MS2 gives Mg2Pb3S3Se2 (R3m) an effective mass of electrons of 0.31 m_0. PBEsol gives ordered FrBr0.4I0.6 (C2/m) an effective mass of electrons of 0.31 m_0. HSE12 predicts that an ultrathin sheet of Mg2VI6 (C2/m) (1 monolayer) has an effective mass of electrons of 0.53 m_0. mTASK predicts that ZrNbO4F (C2/m) (remark: doubtful) has an effective mass of electrons of 1.13 m_0. PBEsol gives Ca2Ag3AuGe2S8 (P2) an effective mass of electrons of 0.57 m_0. HSE06 gives Na2CdSiSe4 (I-42m) an effective mass of electrons of 0.21 m_0. r2SCAN+rVV10+SOC gives ordered GeS0.25Se0.5Te0.25 (Pm) an effective mass of electrons of 0.25 m_0. r2SCAN+D3(BJ) gives an ultrathin sheet of orthorhombic antimony(III) sulfide (2-layer slab) an effective mass of electrons of 0.26 m_0. PBEsol predicts that SrCaWO5 (P1) has an effective mass of electrons of 3.25 m_0. r2SCAN gives K2Sr2STe2 (Immm) an effective mass of electrons of 0.28 m_0. r2SCAN gives CsRb2Ag3Bi2 (R-3m) an effective mass of electrons of 0.30 m_0. PBEsol gives ordered Mg0.4Zn0.6S0.6Te0.4 (R3m) an effective mass of electrons of 0.18 m_0. PBEsol+D3(BJ) gives barium aluminum sulfide (I422) an effective mass of electrons of 0.51 m_0. r2SCAN gives KLiCdO2 (C2/m) an effective mass of electrons of 0.40 m_0. HSE06 predicts that ordered InP0.5Sb0.5 (Cm) has an effective mass of electrons of 0.04 m_0. PBEsol+D3(BJ) gives ordered Mg0.5Cd0.5Se (I-42d) an effective mass of electrons of 0.14 m_0. BEEF-vdW gives Fr2Ni3Te4 (Fmmm) (remark: doubtful) an effective mass of electrons of 0.75 m_0. HSE06+D3 predicts that InAt3 (C2/m) has an effective mass of electrons of 0.19 m_0. PBEsol predicts that Li2AgAsSe4 (I-42m) has an effective mass of electrons of 0.31 m_0. LDA+SOC gives silicon(IV) selenide (P-4m2) (remark: doubtful: differences from other cells or methods may come from unequal k-meshes, smearings or other settings) an effective mass of electrons of 0.20 m_0. r2SCAN gives SrSiV2O8 (P-3) (remark: doubtful) an effective mass of electrons of 3.69 m_0. vdW-DF2 gives KLi2F3 (I4/mmm) an effective mass of electrons of 0.62 m_0. r2SCAN gives MgHgZn2Se3S (Cm) an effective mass of electrons of 0.13 m_0. r2SCAN gives Ba3GeO (I4/mcm) (remark: doubtful: the gap is so narrow that the bands may be inverted) an effective mass of electrons of 0.13 m_0. LAK gives Cd4SeS2Te (Cm) an effective mass of electrons of 0.14 m_0. r2SCAN gives La2FeAlO6 (I4/m) (remark: not the ground state; doubtful) an effective mass of electrons of 2.32 m_0. r2SCAN gives CaIn2Te2S2 (C2) an effective mass of electrons of 0.43 m_0. PBEsol gives Ti2SnO6 (P-31m) an effective mass of electrons of 0.77 m_0. LDA predicts that an ultrathin sheet of HBiSe2O6 (Cc) (2-layer slab) has an effective mass of electrons of 1.48 m_0. LDA gives an ultrathin sheet of bismuth selenide bromide (P3m1) (1 monolayer) an effective mass of electrons of 0.19 m_0. r2SCAN gives GaAl2P2Sb (I-4m2) an effective mass of electrons of 0.35 m_0. vdW-DF gives BrI (Cmcm) an effective mass of electrons of 1.01 m_0.